| crystal | symmetry | method | remark | result |
|---|---|---|---|---|
| SrSbAsO6 | P312, #149 | r2SCAN meta-GGA | - | high-frequency relative permittivity 3.26; ionic dielectric constant 6.03; refractive index 1.81; birefringence Δn 0.168; normal-incidence reflectivity from ε∞ 0.083; αe 12.5 Å³ per formula unit |
| silver copper vanadium selenide AgCu2VSe4 | P-42m, #111 | r2SCAN meta-GGA | - | high-frequency relative permittivity 7.12; ionic dielectric constant 0.50; refractive index 2.67; birefringence Δn 0.142; normal-incidence reflectivity from ε∞ 0.207; αe 30.7 Å³ per formula unit |
| Ba4SbAsO | I4mm, #107 | HSE06 hybrid DFT | - | high-frequency relative permittivity 7.41; refractive index 2.72; birefringence Δn 0.049; normal-incidence reflectivity from ε∞ 0.214; αe 39.3 Å³ per formula unit |
| platinum selenide PtSe2 | R-3m, #166 | HSE06 hybrid DFT | - | high-frequency relative permittivity 13.2; refractive index 3.63; birefringence Δn 1.250; normal-incidence reflectivity from ε∞ 0.323; αe 13.0 Å³ per formula unit |
| LaAgOSe | P4/nmm | HSE06 hybrid DFT | - | high-frequency relative permittivity 6.34; refractive index 2.52; birefringence Δn 0.075; normal-incidence reflectivity from ε∞ 0.186; αe 12.3 Å³ per formula unit |
| α-CoI2 | P-3m1, #164 | r²SCAN+U+rVV10 and PBEsol+U | - | high-frequency relative permittivity 6.30; ionic dielectric constant 2.32; refractive index 2.51; birefringence Δn 0.303; normal-incidence reflectivity from ε∞ 0.185; αe 14.3 Å³ per formula unit |
| SnGe2O4 | P42/mbc, #135 | HSE06 hybrid DFT | - | high-frequency relative permittivity 4.36; refractive index 2.09; birefringence Δn 0.068; normal-incidence reflectivity from ε∞ 0.124; αe 13.3 Å³ per formula unit |
| calcium tin oxide Ca2Sn3O8 | C2/m, #12 | HSE06 hybrid DFT | - | high-frequency relative permittivity 3.30; refractive index 1.82; birefringence Δn 0.127; normal-incidence reflectivity from ε∞ 0.084; αe 18.7 Å³ per formula unit |
| Sn2(PO4)Cl | Ama2, #40 | r2SCAN meta-GGA | - | high-frequency relative permittivity 4.10; ionic dielectric constant 19.8; refractive index 2.02; birefringence Δn 0.101; normal-incidence reflectivity from ε∞ 0.115; αe 17.3 Å³ per formula unit |
| Mg3Ta2O8 | Cmce | r2SCAN meta-GGA | - | high-frequency relative permittivity 3.29; ionic dielectric constant 4.52; refractive index 1.81; birefringence Δn 0.010; normal-incidence reflectivity from ε∞ 0.084; αe 16.1 Å³ per formula unit |
| CaTi2O2(PO4)2 | Fdd2 | HSE06 hybrid DFT | - | high-frequency relative permittivity 3.57; refractive index 1.89; birefringence Δn 0.185; normal-incidence reflectivity from ε∞ 0.095; αe 18.8 Å³ per formula unit |
| glaserite-type Rb3Lu(PO4)2 | - | r2SCAN meta-GGA | has imaginary modes | high-frequency relative permittivity 2.67; ionic dielectric constant 7.92; refractive index 1.63; birefringence Δn 0.035; normal-incidence reflectivity from ε∞ 0.058; αe 19.0 Å³ per formula unit |
| Sr2Zn2O2SeS | P3m1 | r2SCAN meta-GGA | - | high-frequency relative permittivity 4.60; ionic dielectric constant 5.75; refractive index 2.14; birefringence Δn 0.206; normal-incidence reflectivity from ε∞ 0.132; αe 20.7 Å³ per formula unit |
| NiSO4·H2O | C2/c | HSE06 hybrid DFT | - | high-frequency relative permittivity 2.72; refractive index 1.65; birefringence Δn 0.078; normal-incidence reflectivity from ε∞ 0.060; αe 7.48 Å³ per formula unit |
| YSiSe3 | P21/c, #14 | r2SCAN meta-GGA | has imaginary modes | high-frequency relative permittivity 7.33; refractive index 2.71; birefringence Δn 0.049; normal-incidence reflectivity from ε∞ 0.212; αe 19.9 Å³ per formula unit; largest ωLO among the polar modes 462 cm-1 |
| LiCdCoF6 | C2/c | r²SCAN+U and HSE06 | has imaginary modes | high-frequency relative permittivity 2.48; refractive index 1.57; birefringence Δn 0.017; normal-incidence reflectivity from ε∞ 0.050; αe 8.41 Å³ per formula unit; largest ωLO among the polar modes 607 cm-1 |